DFT results

Rb2PbBr6 (Fm-3m, #225)
functional: r²SCAN+rVV10
electron effective mass m_n* (density of states): 0.22 m₀
conduction-band effective DOS at 300 K: 2.6e+18 per cm³
energy offset of the second conduction band from the first: 4.80 eV
effective mass of a hole (m*_h): 1.6 m₀
m_h* (DOS): 6.1 m₀
effective DOS N_v (T = 300 K): 3.8e+20 per cm³

RuAs3O9 (P-1, #2)
functional: r2SCAN meta-GGA
electron effective mass m_n* (density of states): 7.7 m₀
conduction-band effective DOS at 300 K: 5.3e+20 per cm³
energy separation to the next conduction band of the same spin: 0.53 eV
energy separation to the opposite-spin conduction band minimum: 0.03 eV
effective mass of a hole (m*_h): 8.6 m₀
m_h* (DOS): 6.9 m₀

Ba2SnS3F2 (Pnma, #62)
functional: r2SCAN meta-GGA
electron effective mass m_n* (density of states): 1.2 m₀
conduction-band effective DOS at 300 K: 3.3e+19 per cm³
energy offset of the second conduction band from the first: 0.00 eV
effective mass of a hole (m*_h): 1.9 m₀
m_h* (DOS): 3.6 m₀
effective DOS N_v (T = 300 K): 1.7e+20 per cm³

FrLiSO3·2H2O (Cm, #8)
functional: r2SCAN meta-GGA
electron effective mass m_n* (density of states): 1.3 m₀
conduction-band effective DOS at 300 K: 3.6e+19 per cm³
energy offset of the second conduction band from the first: 1.04 eV
effective mass of a hole (m*_h): 5.2 m₀
m_h* (DOS): 7.8 m₀
effective DOS N_v (T = 300 K): 5.5e+20 per cm³